Q: What does PBE give for trigonal Cu2ScAlO4 in #164 (remark: without LO-TO splitting)?
A: The highest-frequency Γ mode without LO–TO splitting is 732 cm^-1.

Task: estimate the PBE result for tetragonal NbMn4Ni4As4 in #87.
Answer: magnetic moment 0.99 Bohr magnetons per atom

Q: What does PBE give for trigonal AuCuSnBi in #156 (under biaxial strain of +1% in the (11-20) plane) (remark: without LO-TO splitting)?
A: The highest-frequency Γ mode without LO–TO splitting is 169 cm^-1.

Task: estimate the PBEsol result for CsCl-type InRh in Pm-3m.
Answer: calculated E_gap 0.00 eV

Task: estimate the PBEsol result for MgZnAl4O8 in F-43m (+2.4% biaxial strain in the (001) plane).
Answer: ΔE vs. the undeformed cell 8.512 meV atom⁻¹ and average in-plane stress (tensile positive) 5.881 GPa

Q: What does SevenNet-0 (machine-learned potential) give for Cu3Ga2AlO6 in C2/m?
A: The isotropic shear modulus μ (Hill approximation) is 53.62 GPa, the Young's modulus (Voigt–Reuss–Hill average) is 144.4 GPa, the Poisson's ratio (Hill) is 0.347, the aggregate compressional wave velocity VP is 6.329 km/s, the shear sound speed (polycrystalline) is 3.063 km/s and the Debye temperature (elastic) is 461.2 K.

Q: What does GLLB-SC give for hexagonal SnC in #186 (under biaxial strain of +3% in the (0001) plane)?
A: The hole effective mass (harmonic mean over directions) is 0.147 m_0.

Q: What does MACE-MPA-0 (machine-learned potential) give for tetragonal WCrO6 in #123?
A: The bulk modulus is 136 GPa.